When Mo(321) with adsorbed CH3CCHCCH is calculated with rev-vdW-DF2, the shortest interfacial C–Mo bond, adsorbate C to surface Mo is 2.11 Å and the longest intra-adsorbate C-C bond length is 1.51 Å.

When the aqueous reaction with reactants HF and Si(OH)3(CH2SiH3) and products SiH3(CH3) and SiF(OH)3 (undissociated molecules at 1 mol/L in pure water, no explicit solvent) is calculated with PBE0-D3(BJ)/SMD//B3LYP-D4 (remark: checked against only a few measurements; the continuum hydrates HF too weakly), the Gibbs free energy of reaction at 25 °C is -123.0 kJ mol⁻¹.

When the aqueous cleavage of the In-O bond of In(OH)2(H2O)-OIn(OH)2(H2O) (a cluster model of In2O3) by HBr (3 further explicit waters, etchant at 1 mol/L, its parts already together, a path on which the metal first binds the new group) is calculated with ωB97M-V/C-PCM//B3LYP-D4 (remark: this method missed its lab check; a structure keeps a stray imaginary mode; the metal has fewer neighbors than in many solids, so may react far more easily than its film; the metal may hold too few waters; ωB97M-V's barriers on metals are below measured ones; forms with a further bridge, which can be much lower, were left out), the Gibbs free energy of activation ΔG‡ at 25 °C for the greatest climb from the reactants or any previously reached minimum is 38.5 kJ mol⁻¹ and the log10 of the pseudo-first-order Eyring rate constant per bond in s⁻¹ at 25 °C and 1 mol/L preassociated etchant is 6.1.

We ran optB88-vdW//rev-vdW-DF2 on SiH3N(CH3)2* on Ni/Si-terminated NiSi(111) (remark: the same calculation in rev-vdW-DF2 missed its lab check on binding energies; some starts fell apart, so it may be short-lived) and found that its harmonic free energy of adsorption at 10 Pa and 200 °C is 0.19 eV, its harmonic free energy of adsorption at 10 Pa and 300 °C is 0.47 eV and its harmonic free energy of adsorption at 10 Pa and 400 °C is 0.74 eV.

When an unsupported Ø 1.35 nm nanowire with [001] axial orientation, made of Al2Cu (space group I4/mcm) (48 atoms per repeat, as Al32Cu16) is calculated with PBEsol on rescaled r2SCAN geometries (remark: partly reconstructed from the ideal cut), the g(EF), electronic density of states per atom at the Fermi level is 0.352 states/(eV atom).

We ran PBEsol ΔSCF on r2SCAN+rVV10 geometries on a surface Ti atom (bonded to 8 Si, and to N of the adsorbate; level with the adsorbate-free surface's top heavy atom) beside intact adsorbed NF3 on clean C54-TiSi2(001) (coverage 0.64 per nm²) (remark: its lab check passed, but had no case like this; the thin slab distorts; the surface is metastable, as it has a lower form; its calibration, in a metal, may not carry over; at best metastable, as a reacted form is lower) and found that its Ti 2p3/2 XPS peak position on a Fermi-referenced binding-energy scale calibrated with one measured line is 453.75 eV.

When the reaction Si-H + HF → Si-F + H2 of one molecule with one Si-H bond in amorphous Si40C44H60 (SiC:H, [H] = 42 at.%) (at one 1.48 Å bond picked as typical, with the attacked Si bonded to 1 H and 3 C, and the leaving H to 1 Si) is calculated with rev-vdW-DF2 on r2SCAN+rVV10 geometries (remark: not checked against measurements; the glass is a bond-switching model), the ΔE(free molecule + empty glass → pre-reaction complex) is -0.30 eV.

When the etch step (*O)SiF3 + PF5(g) → *OPF4 + SiF4(g) (PF5 breaking the last Si-O back bond; once the site has reacted with 2 HF) on a-SiO2 surface with OH coverage of 4.1 nm⁻² (at the Si that starts bonded to F at 1.56, F at 1.57, F at 1.57 and O at 1.60 Å, whose 1.60 Å bond breaks, 1.45 nm² cell) is calculated with HSE06-D3(BJ)//r2SCAN+rVV10 with a ωB97M-V cluster correction (remark: not checked against measurements; a better way to the gas may need less; one patch of a glass that a learned potential made; one site of one small amorphous model; the surface is metastable, as it has a lower form), the desorption energy E_des of the volatile product is 0.24 eV.

When a neutral V atom interacting with a neutral Mn atom in vacuum (lowest electronic state found, spin-unrestricted) is calculated with scalar-relativistic r2SCAN (remark: spin-contaminated, so the true ground state's may differ), the 2M_S at R = 1.5 Å is 0.00 and the 2M_S at R = 1.6 Å is 0.00.

When CH3C(CH)CH2(ads) → CH3C(CH)CH(ads) + H(ads) on NiAl(110) with mixed Al/Ni termination is calculated with RPBE//rev-vdW-DF2 (remark: not checked against measurements), the energy of reaction with all species adsorbed separately is 0.15 eV.

When an In atom (bonded to 5 O; 3.85 Å from the defect) at an O vacancy (charge 0; the missing O was bonded to 3 In; nearest metals In at 1.5 Å, In at 2.0 Å, In at 2.3 Å, In at 3.4 Å and In at 3.6 Å) in amorphous In2O3 is calculated with HSE06 on r2SCAN geometries (remark: such values missed their lab check, which had only other elements; a learned potential made the glass; it may ionize in a larger cell), the C_Q (e²qQ/h) of ¹¹⁵In is -283 MHz.

When an O atom (bonded to 2 In and 2 Zn at 1.91 to 2.32 Å) in amorphous In-Ga-Zn oxide (In:Ga:Zn = 1:1:2) (defect-free, quenched sample 4) is calculated with LAK on r2SCAN geometries (remark: such values missed their lab check; a learned potential made the glass), the nuclear quadrupole coupling constant C_Q of ¹⁷O is -2.26 MHz.

When an O atom (bonded to 1 In, 1 Ga and 1 Zn; 3.13 Å from the defect) at interstitial H (charge -1; as a hydroxyl; nearest metals Zn at 2.4 Å, Ga at 2.5 Å, In at 2.6 Å, In at 2.7 Å and Zn at 3.0 Å) in a-InGaZnO4 obtained at a quenching rate of 3 K ps⁻¹ is calculated with HSE06 on r2SCAN geometries (remark: such values missed their lab check; a learned potential made the glass; it may ionize in a larger cell; metals trap two of the electrons, and in HSE06 such forms are almost never as stable as charge +1; includes a lasting rearrangement of the glass), the nuclear quadrupole coupling constant C_Q of ¹⁷O is 4.54 MHz.

When a Ca_Al center in α-Al2O3 (space group R-3c) (net spin 2 μB at charge +1 and 1 μB at charge 0) is calculated with r2SCAN (remark: such energies were too low in their lab check), the Eem for electron capture at q = +1 (vertical, if radiative) is 6.40 eV and the vertical photoionization energy for hole emission from charge state +1 is 0.75 eV.

When a single C_Si defect 6.1 Å beneath the Si-terminated CoSi2(111) surface is calculated with RPBE on rescaled rev-vdW-DF2 geometries (remark: the same calculation in rev-vdW-DF2 missed its lab check on pure metals; the thin clean slab is slightly more stable with its upper planes slid; a whole plane shifted sideways, so it may depend on the slab's size), the substitutional incorporation energy (C supplied by gaseous CH4 minus 2 H2, displaced Si going to crystalline Si) is 4.44 eV.

We ran HSE06 on a B_Si-Vac_Si pair in zinc-blende SiGe (space group F-43m) (an ordered alloy, charge 0, spin 1/2, about Cs symmetry, nucleus: B with 4 Ge at 2.07 to 2.18 Å, part of the defect, 6.01 Å from the atom with the most spin) and found that its ¹¹B nuclear quadrupole coupling eQV_zz/h is 0.53 MHz, its EFG asymmetry parameter η is 0.36, its N↑ − N↓ in the atom's Voronoi cell is 0.005 electrons and its Np↑ − Np↓ in the atom's PAW sphere is 0.003 electrons.